BEEF-vdW, on RPBE's structures predicts that a (001) slab of YPt5As (space group P4/mmm, tetragonal) has an adsorption energy ΔE_ads of CO calculated with the BEEF-vdW functional of -1.16 eV. r²SCAN gives Y6Ag5Tl (space group Cmmm, orthorhombic) an average volume per atom of 24.4 Å3/atom. r²SCAN gives ThCr2Ge2C (space group P4/mmm, tetragonal) an average volume per atom of 15.4 Å3/atom. r²SCAN gives a (211) slab of orthorhombic Sr2ScGaO5 a surface energy of 1.25 J m-2. r²SCAN gives a (001) slab of RbGaGeAs4 (space group Pnma, orthorhombic) a ΔE_ads of undissociated H2 at the r²SCAN level of -0.08 eV. HSE06 gives TlSmW2O8 (space group C2/c, monoclinic) (remark: 4f levels left out) a calculated smallest direct gap of 4.71 eV and a calculated band gap in the presence of spin-orbit coupling of 4.54 eV. LDA gives the Zn interstitial in yttrium hexacyanocobaltate (space group P63/mmc, hexagonal) a Zn–host binding energy for a single guest atom of -1.51 eV, an insertion voltage for a single Zn atom of -0.75 V, a V(host + one Zn atom) − V(host) of -0.6 Å^3 and a ΔM_tot of the cell on adding one Zn atom of 0.00 μB. r²SCAN predicts that a (11-2) slab of Ti4CO5 (space group C2/m, monoclinic) has a work function of 3.50 eV.